crystal, space group, system, theory, remark, result
MgAu5Ag2, C2/m, "neutral Ag-on-Mg antisite, 32-atom cell, from the pure elements", r2SCAN+SOC, doubtful: it includes the strain energy of another functional's geometry, formation enthalpy 1.46 eV
Si7C4Ge3, #1, "N_C center (site 1 of 4), 1 in 8", HSE06 hybrid DFT, doubtful: the cell isn't fully relaxed, average DOS within approximately ±0.4 eV of the Fermi level 0.126 states/eV per atom
Zn8Pd, #139, "Li_Zn center (next to 2 Pd and 10 Zn), 1 in 24", r2SCAN+D3(BJ)-ATM, -, average DOS within approximately ±0.4 eV of the Fermi level 0.227 states/eV per atom
Ru2Ge3, #116, "Mg_Ru center (site 1 of 3), 1 in 16", r2SCAN meta-GGA, -, substitutional energy 2.77 eV
PtY2Te, #160, -, HSEsol, -, calculated band gap 0.00 eV
Ni2W, #71, -, PET-OMat-S (machine-learned potential), -, Voigt–Reuss–Hill shear modulus 102.6 GPa; Hill-averaged Young's modulus 269.8 GPa; polycrystalline Poisson's ratio ν (Hill average) 0.314; polycrystalline longitudinal sound velocity 5.308 km s⁻¹; vt (polycrystal) 2.762 km s⁻¹; Debye temperature (elastic) 397.6 K
AgPt, -, "(110) surface slab, about 8 Å thick ({100} on the underlying cubic axes)", BEEF-vdW, -, average DOS within approximately ±0.2 eV of the Fermi level 0.695 states/eV per atom
Mg3Ca2SrO6, #12, -, rigid-ion Morse (force field), -, vt (polycrystal) 4.060 km s⁻¹; Debye temperature (elastic) 584.1 K
Co9WTa2(0001) surface, #164, 18.6 Å film, r2SCAN meta-GGA, -, calculated band gap 0.00 eV
B5P2AsSb2(11-20) surface, #160, 3.4 Å film, DFT (PBEsol), -, CBM depth below vacuum 4.19 eV
Hf3Ir, Pm-3n, -, DFT (PBEsol), -, average DOS within approximately ±0.4 eV of the Fermi level 1.091 states/eV per atom
CuNiLa2O6, #148, -, DFT (PBEsol), -, E_f -2.19 eV per atom
Zr3SiO8, I-42m, "N substituting for O (4-fold site), 1 in 32", r2SCAN+rVV10, -, substitutional energy 5.33 eV
KNaHgTe2 (potassium sodium mercury telluride), No. 119, "Rb incorporated on the K sublattice, sublattice concentration 1/9", DD-RSH-CAM, -, calculated largest eigenvalue gap in the neighborhood of the Fermi level 1.215 eV; calculated highest occupied to lowest unoccupied eigenvalue gap 1.215 eV
L21 AlCo2Ti, -, -, MACE-MPA-0 (machine-learned potential), -, cell volume per atom 12.4 Å3/atom
alpha-NiMoO4, C2/m, "Zn substituting for Ni (site 2 of 2), 1 in 4", PBEsol+DMFT, -, largest long-lived d-shell local moment in the paramagnetic state 1.832 μ_B; maximum instantaneous local moment of a d shell 1.887 μ_B